Relaxed structures from a DFT study of the gas-phase reaction Hf(MeCp)2(CH3)2 + Si(O)(OSiH3)2 → Hf(OSi(OSiH3)2(cyclo[C(CH3)CHCHCHCH]))(MeCp)(CH3)2; second reactant: a molecular model of a silanone, surface modeled: silica

They can include metastable forms and fragments. Learned potentials proposed many of the starting structures.

A free molecule (14 C, 26 H, 1 Hf, 3 O and 3 Si atoms, singlet), relaxed in ωB97X-D3(BJ):
47
pbc="F F F"
Hf -0.608 -1.116 -0.56
C -2.639 -0.741 0.284
H -2.767 -0.849 1.373
H -3.347 -1.439 -0.202
H -2.955 0.283 0.01
C -1.163 -1.503 -2.681
H -0.288 -1.657 -3.337
H -1.692 -0.603 -3.05
H -1.84 -2.364 -2.821
C 1.509 3.975 1.495
H 1.104 4.719 0.792
H 2.587 3.878 1.298
H 1.374 4.355 2.52
C 0.797 2.624 1.33
Si 1.041 2.016 -0.437
O 0.358 0.583 -0.717
O 0.398 3.116 -1.46
Si -0.796 2.906 -2.573
H -0.344 2.009 -3.667
H -1.135 4.238 -3.128
H -2.002 2.316 -1.934
O 2.649 1.916 -0.724
Si 3.609 0.63 -1.062
H 4.98 1.132 -1.318
H 3.117 -0.109 -2.254
H 3.641 -0.309 0.092
C -0.685 2.606 1.53
H -1.367 3.322 1.065
C -1.024 1.551 2.315
H -2.037 1.256 2.593
C 0.196 0.857 2.725
H 0.226 -0.028 3.366
C 1.269 1.495 2.189
H 2.322 1.232 2.318
C -2.073 -4.192 0.433
H -1.935 -5.23 0.775
H -2.763 -3.694 1.129
H -2.553 -4.227 -0.557
C -0.753 -3.475 0.374
C 0.172 -3.501 -0.702
H 0.038 -4.039 -1.641
C 1.294 -2.702 -0.351
H 2.165 -2.509 -0.978
C 1.068 -2.177 0.944
H 1.727 -1.5 1.486
C -0.198 -2.646 1.385
H -0.678 -2.404 2.334
